Simulation summary

Formula & System & Method & Remark & Energy of the segregated solute minus that of the solute on a substitutional site in bulk CuAl2 [eV] \\
\hline
P substitution for Al at the Al-terminated θ-CuAl2(001) ∥ N-terminated WC-type TaN(0001) CSL interface & substituting on the most open Al site, one solute atom per 1.08 nm², matched at 3:15 surface cells, rotated by 15°, TaN strained by 0.1% and -3.7% & r²SCAN & not checked against measurements; an idealized interface, with no sites tried inside the TaN & -0.15 \\
Ag substituting for Al at the (211) twin boundary in θ-CuAl2 & substituting on the most compressed Al site, one solute atom per 0.74 nm² & r²SCAN & not checked against measurements & -0.27 \\